{"formula": "Br₄I₃Cl", "sg": "Imm2", "xc": "LDA", "remark": "doubtful", "hole mass (harmonic mean over directions) [m_e]": 1.461}
{"formula": "strontium calcium titanium nitride SrCaTi₂N₄", "sg": "P4mm", "xc": "LDA", "hole mass (harmonic mean over directions) [m_e]": 0.312}
{"formula": "ordered MgS₀.₂Te₀.₈", "sg": "I4̄m2", "xc": "r2SCAN", "hole mass (harmonic mean over directions) [m_e]": 0.530, "shear modulus (Hill average) [GPa]": 14.73, "Young's modulus (Hill average) [GPa]": 39.48, "elastic constant C11 [GPa]": 66.81, "elastic constant C12 [GPa]": 24.68}
{"formula": "sodium calcium silver bromide NaCa₂AgBr₆", "sg": "R3", "xc": "r2SCAN", "remark": "doubtful", "hole mass (harmonic mean over directions) [m_e]": 3.466}
{"formula": "indium gallium aluminum phosphide In₃GaAlP₅", "sg": "R3m", "xc": "vdW-DF", "hole mass (harmonic mean over directions) [m_e]": 0.213}
{"formula": "cadmium mercury zinc sulfide CdHg₄Zn₃S₈", "sg": "R3m", "xc": "r²SCAN+D3(BJ)", "hole mass (harmonic mean over directions) [m_e]": 0.288}
{"formula": "rubidium iridium oxide Rb₄IrO₄", "sg": "C2/m", "xc": "HSE06", "remark": "doubtful", "hole mass (harmonic mean over directions) [m_e]": 7.487}
{"formula": "yttrium scandium copper telluride YScCu₂Te₄", "sg": "P2/m", "xc": "r2SCAN", "hole mass (harmonic mean over directions) [m_e]": 0.323}
{"formula": "Ti₂Ni₂InBi intermetallic", "sg": "I4̄2d", "xc": "r2SCAN", "hole mass (harmonic mean over directions) [m_e]": 0.851, "highest zone-centre vibration of the computed cell [cm⁻¹]": 251.5}
{"formula": "beta-SrCN2", "sg": "R-3m", "xc": "rev-vdW-DF2", "hole mass (harmonic mean over directions) [m_e]": 0.856}
{"formula": "ordered Sc₀.₅In₀.₅N", "sg": "P4/nmm", "xc": "LDA", "hole mass (harmonic mean over directions) [m_e]": 0.486}
{"formula": "Mg₄S₅O₃", "sg": "R3", "xc": "BLYP", "hole mass (harmonic mean over directions) [m_e]": 1.804, "energy of mixing from MgO2 and MgS2 in the Pa-3 structure [meV/atom]": 22.84}
{"formula": "francium cesium bromide FrCs₃Br₄", "sg": "Cmmm", "xc": "TM", "remark": "doubtful", "hole mass (harmonic mean over directions) [m_e]": 1.628}
{"formula": "K₂MgZnAu₂Se₄", "sg": "C222", "xc": "PBEsol", "hole mass (harmonic mean over directions) [m_e]": 0.396, "shear modulus (Hill average) [GPa]": 4.69, "Young's modulus (Hill average) [GPa]": 13.17, "highest zone-centre vibration of the computed cell [cm⁻¹]": 294.2, "Poisson's ratio (Hill average)": 0.404, "longitudinal speed of sound in a polycrystal [km/s]": 2.277}
{"formula": "AlPSe₄", "sg": "I4̄", "xc": "r²SCAN+rVV10", "remark": "doubtful", "hole mass (harmonic mean over directions) [m_e]": 0.745}
{"formula": "cesium sodium lithium fluoride Cs₂NaLi₃F₆", "sg": "C2", "xc": "r²SCAN+D3(BJ)-ATM", "remark": "doubtful", "hole mass (harmonic mean over directions) [m_e]": 1.739}
{"formula": "MgMn₃STe₃", "sg": "Amm2", "xc": "r2SCAN", "remark": "not the ground state", "hole mass (harmonic mean over directions) [m_e]": 0.310, "largest spin moment on one atom [μB]": 4.559}
{"formula": "ScAlF6", "sg": "Fm-3m", "xc": "r2SCAN", "remark": "doubtful", "hole mass (harmonic mean over directions) [m_e]": 2.998}
{"formula": "cesium silver titanium selenide Cs₂Ag₂TiSe₄", "sg": "C222", "xc": "r²SCAN+rVV10", "hole mass (harmonic mean over directions) [m_e]": 0.759}
{"formula": "sodium molybdenum fluoride Na₂MoF₅", "sg": "P4/mmm", "xc": "r2SCAN", "remark": "not the ground state; doubtful", "hole mass (harmonic mean over directions) [m_e]": 2.502}
{"formula": "Na₃LiH₄Te₄", "sg": "P1", "xc": "LDA", "remark": "doubtful", "hole mass (harmonic mean over directions) [m_e]": 0.838}
{"formula": "GaPbIO₆", "sg": "P312", "xc": "SCAN", "hole mass (harmonic mean over directions) [m_e]": 0.637}
{"formula": "Ba2CaPbS4", "sg": "P2/m", "xc": "optPBE-vdW", "remark": "doubtful", "hole mass (harmonic mean over directions) [m_e]": 0.604}
{"formula": "silver sodium tin iodide AgNaSn₂I₆", "sg": "R3", "xc": "SCAN+rVV10", "hole mass (harmonic mean over directions) [m_e]": 0.474}
{"formula": "LiAg2BiCl6", "sg": "R3", "xc": "r²SCAN+D4", "remark": "doubtful", "hole mass (harmonic mean over directions) [m_e]": 2.303}
{"formula": "Ga₄BNP₄", "sg": "Cm", "xc": "LDA", "hole mass (harmonic mean over directions) [m_e]": 0.214}
{"formula": "Ag2B2SSe3", "sg": "C2", "xc": "r2SCAN", "remark": "doubtful", "hole mass (harmonic mean over directions) [m_e]": 0.367}
{"formula": "NbIrPb intermetallic", "sg": "F4̄3m", "xc": "AK13", "hole mass (harmonic mean over directions) [m_e]": 0.373}
{"formula": "magnesium cadmium niobium sulfide MgCdNb₂S₇", "sg": "C2", "xc": "r²SCAN+rVV10", "remark": "doubtful", "hole mass (harmonic mean over directions) [m_e]": 1.716}
{"formula": "cadmium mercury beryllium sulfide CdHgBe₄S₆", "sg": "P3m1", "xc": "r2SCAN", "hole mass (harmonic mean over directions) [m_e]": 0.757}
{"formula": "scandium gallium nitride ScGa₅N₆", "sg": "P3m1", "xc": "LDA", "hole mass (harmonic mean over directions) [m_e]": 0.560}
{"formula": "CuGaTeSe", "sg": "Cc", "xc": "PBEsol", "remark": "doubtful: the gap is so narrow that the bands may be inverted", "hole mass (harmonic mean over directions) [m_e]": 0.091}